DFT results

rhombohedral SnSi$_{4}$C$_{5}$ (space group R3m, rhombohedral), neutral silicon vacancy (site 1 of 4), 30-atom cell by DFT-PBE (remark: doubtful: the moment doesn't fit the electron count, so bands are partly filled on this k-mesh) => net μ$_{spin}$ per cell 0.743 Bohr magnetons, largest local spin magnetic moment μ$_{spin}$ 0.117 Bohr magnetons
SnSi5C6 (space group P3m1), In substituting for Sn, 1 in 4 by SevenNet-l3i5 (machine-learned potential) => substitution energy 0.46 eV
trigonal Cu$_{2}$InAlO$_{4}$ (space group P-3m1, trigonal), (11-20) surface, 4.6 Å film by DFT-PBEsol => mean nearest-neighbour distance 1.850 angstrom, film thickness (nucleus to nucleus) 3.310 angstrom, minimum nearest-neighbour distance 1.780 angstrom
Pb2SiGeO8 (space group Pm) by DFT (LDA) => calculated band gap E$_{g}$ 0.34 eV
Li3PS2Se2 (space group P-421m), neutral S vacancy, 32-atom cell, from the pure elements by DFT-PBE => E$_{f}$ 1.21 eV
trigonal TiMoS$_{2}$Se$_{2}$ (space group P3m1, trigonal), neutral molybdenum-on-titanium antisite, 24-atom cell, from the pure elements by rVV10 => E$_{f}$ 1.66 eV
cubic NdB$_{6}$ (space group Pm-3m, cubic), (1 1 0) surface, 5.8 Å film by DFT-PBEsol => magnetic moment per atom 0.52 μB per atom
orthorhombic Hf$_{4}$CN (space group Cmmm, orthorhombic), (1 0 0) surface, 11.4 Å film by SevenNet-0 (machine-learned potential) => surface formation energy 1.90 J/m^2
monoclinic VSn$_{4}$S$_{10}$ (space group C2/m, monoclinic), sheet, 2 layers by PBE+D3(BJ) (remark: doubtful: the cells may differ in a second way, such as a distortion that only some of them made, so their differences needn't come from the stated change) => E$_{vac}$ − E$_{VBM}$ 5.95 eV
Ga2B2Sb3P (space group Fmm2) by PET-OMat-S (machine-learned potential) => mean atomic volume 21.5 Å3/atom
rhombohedral CoZnTe$_{2}$ (space group R3m, rhombohedral) by MACE-MPA-0 (machine-learned potential) (remark: without LO-TO splitting) => ω$_{max}$(Γ) 199 cm^-1
monoclinic LuNbSe$_{6}$ (space group Pm, monoclinic) by PBE+D3(BJ) => mean layer spacing 9.427 angstrom
tetragonal Hf$_{4}$NbC$_{5}$ (space group I4/mmm, tetragonal), (1 1 0) surface, 6.9 Å film by rev-vdW-DF2 => WF 4.11 eV
rhombohedral ZrRuN$_{2}$ (space group R-3m, rhombohedral), (11-20) surface, 10.0 Å film by PET-OMat-S+D3(BJ) (machine-learned potential) => surface formation energy 3.17 J/m^2
trigonal SnSiC$_{2}$ (space group P3m1, trigonal) by PW91 (remark: doubtful: it includes the strain energy of another functional's geometry) => formation energy per atom 0.46 eV per atom
PbTiBr6 (space group R3), sheet, 2 layers by PBE+D3(BJ) (remark: doubtful) => E$_{vac}$ − E$_{VBM}$ 6.85 eV
trigonal Zn$_{5}$C$_{2}$Te (space group P31m, trigonal), neutral carbon vacancy, under -2% of biaxial strain in the (0001) plane (on the ordered crystal's own axes), 24-atom cell by DFT-PBE => average outward displacement of the defect's nearest neighbors -0.170 angstrom, max. displacement of host atoms 0.310 angstrom
rhombohedral PdNi (space group R-3m, rhombohedral), (11-20) surface, 5.3 Å film by DFT (LDA) => surface formation energy 2.55 J/m^2
cinnabar HgTe, vanadium substituting for mercury, 1 in 12 by MACE-MPA-0 (machine-learned potential) => substitution energy 0.42 eV
MnP-type PdGe (space group Pnma, orthorhombic) by DFT-PBE => formation energy per atom -0.46 eV per atom
hexagonal CdTe, (11-20) surface, 9.2 Å film by HSE06@PBE => E$_{vac}$ − E$_{VBM}$ 5.83 eV; vs lab value: CdTe (F-43m): ionisation energy 5.9 eV (photoemission threshold)
Bi2Sb2S3Te3 (space group C2/m), sheet, 2 layers by optB88-vdW => CBM effective mass 0.12 mₑ
Ag6InSn (space group P4/mmm), neutral In vacancy, 32-atom cell, from the pure elements by DFT-PBEsol (remark: doubtful) => E$_{f}$ 1.15 eV
K2PtC2 (space group P-3m1) by r²SCAN+rVV10 => formation energy per atom -0.17 eV per atom
delta′-NbN (space group P63/mmc), (10-10) surface, 10.2 Å film by DFT-r2SCAN => WF 3.75 eV; vs lab value: NbN (phase not stated): work function 3.92 eV
trigonal Si$_{2}$CGe (space group P3m1, trigonal), neutral germanium vacancy (site 1 of 3), 36-atom cell by revPBE => DOS within ~0.4 eV of E$_{F}$ 0.175 states/eV per atom
Ge$_{2}$SSe, aluminum substituting for germanium (next to 2 S and 1 Se) in a sheet, 25% Al by DFT-PBE (remark: doubtful) => WF 3.81 eV
rhombohedral GeSb$_{2}$Se$_{2}$Te$_{2}$ (space group R3m, rhombohedral), sheet, 1 layer by DFT-r2SCAN (remark: doubtful) => E$_{vac}$ − E$_{VBM}$ 4.46 eV
Si2GeSn (space group R3m), (11-20) surface, 8.1 Å film, hydrogen-capped by DFT-PBEsol => z$_{max}$ − z$_{min}$ of the non-H nuclei in the slab 6.417 angstrom, shortest distance between non-H atoms 2.361 angstrom
rhombohedral Cd$_{2}$Zn$_{3}$S$_{4}$Te (space group R3m, rhombohedral), (11-20) surface, 8.1 Å film by DFT-PBE => mean nearest-neighbour distance 2.393 angstrom, film thickness (nucleus to nucleus) 7.636 angstrom, minimum nearest-neighbour distance 2.276 angstrom
monoclinic SnSi$_{4}$C$_{3}$Ge$_{2}$ (space group Cm, monoclinic), gallium substituting for silicon (site 4 of 4), 1 in 12 by PET-OMAD-S (machine-learned potential) => substitution energy 0.25 eV
cubic VCoSi (space group F-43m, cubic) by revPBE => calculated largest energy gap near the Fermi level 0.583 eV, calculated energy separation between the highest filled and lowest empty states 0.583 eV